| Compound | Case | Theory | Remark | sum of the atomic-sphere magnetic moments of the departing fragment at 259.5 fs [Bohr magnetons] |
|---|---|---|---|---|
| amorphous HfO<sub>2</sub> with an OH surface density of 6.7 per nm² | recoil ejection of Hf(OH) from the surface, single-trajectory MD, 21.96 eV recoil of the whole Hf(OH) group along the outward surface normal, 5 Hf-O bonds to the surface, Hf 3.64 Å below the highest atom, 1.19 nm² cell, 0 K, departing fragment including ligands taken along by the kicked atoms and excluding any that broke off | r2SCAN molecular dynamics | may be off, as the trajectory didn't conserve energy well; a learned potential made the glass | 0.00 |